HfPt$_{5}$ (space group No. 189), (11$\bar{2}$0) facet by r2SCAN => γ$_{surf}$ 1.81 J m⁻²